Within r²SCAN+rVV10 with HSE06 band edges, the face-centered cubic Au(111)/tetragonal Tb₂O₂Te(103) contact (remark: this method failed a lab check: a barrier's change between two metals on one substrate; 4f levels left out) is found to have an n-type Schottky barrier of 0.978 eV and a p-type Schottky barrier of 0.787 eV.
Within r²SCAN+rVV10 with HSE06 band edges, the face-centered cubic Pt(110)/trigonal ThCu₂P₂(0001) contact (remark: this method failed a lab check: a barrier's change between two metals on one substrate) is found to have an n-type Schottky barrier of -0.00839 eV and a p-type Schottky barrier of 0.358 eV.